Calculated properties

Task: estimate the PBEsol result for the (001) surface of MnP-type cobalt monophosphide (5.5 Å thick film).
Answer: N(E) within ~0.2 eV of E_F 0.681 states/eV per atom